Calculated properties

At the LDA level, wurtzite AlN with Mg and Hf substituting for 25% and 25% of all cations, respectively, and occupying entire [0001] cation columns (σ = 0, Al24Mg12Hf12N48 supercell) (remark: the same calculation in r2SCAN+rVV10 missed its lab check) shows an optical dielectric constant normal to the c-axis of 5.31 and a high-frequency dielectric constant parallel to the c axis of 5.73.
According to r²SCAN+rVV10, wurtzite GaN with 8.33% Li and 16.7% Ti on the cation sublattice (fully relaxed, single Ga36Ti8Li4N48 SQS) (remark: this method missed its lab check) has an optical dielectric constant normal to the c-axis of 5.90 and a high-frequency dielectric constant parallel to the c axis of 6.09.